Computed values

Crystal & Symmetry & System & Functional & Remark & Result \\
\hline
LiScTe2 & R-3m & (0001) surface, slab: large & the study of adsorption in HSE06 (starting from r²SCAN+rVV10's structures) & - & energy of adsorption of CO from the Heyd–Scuseria–Ernzerhof (HSE06) functional -0.26 eV \\
PtLiAsS2 & #4 & - & rev-vdW-DF2 & - & formation enthalpy -0.61 eV/atom \\
Mg6SbAsN2 & #123 & - & a search for surface states (r²SCAN+rVV10) & may differ on a face or cut of like energy & calculated part of the energy gap E_g taken up by surface states 0.37 eV; calculated extent of occupied surface states into the band gap 0.00 eV; calculated in-gap extent of unoccupied surface states below the bulk CBM 0.37 eV \\
Sc6B8NF & P3m1 & - & r²SCAN & - & density 3.74 g/cc; cohesive energy (E_coh) 6.23 eV/atom; N(E_F) 0.26 per eV per atom \\
Th3GeO8 & #121 & - & HSE06 & - & magnetic moment 0.00 μ_B/atom \\
MgSnO4H2 & #6 & - & HSE06 & - & calculated minimum vertical gap between the valence and conduction bands 4.73 eV \\
Pt2Sc2O7 & Imma & - & TASK & - & calculated energy difference ΔE_g between the smallest direct and fundamental band gaps in TASK 0.31 eV \\
ThTl2Te3 & #12 & (001) surface, another cut & r²SCAN+rVV10 & may be polar & specific surface energy 0.62 J/m2 \\
Cd8Mn7Hf6 & #2 & - & r²SCAN & - & mean atomic volume 18.8 Å³ per atom \\
Al2Be11Si11P24 & #5 & (111) surface & r²SCAN & - & specific surface energy 1.27 J/m2 \\
GeAs & #194 & - & r²SCAN & - & mean atomic volume 25.5 Å³ per atom \\
ReRu2Ir & Cmcm & - & r²SCAN & - & shear modulus G 229 GPa; Young's modulus of elasticity 570 GPa \\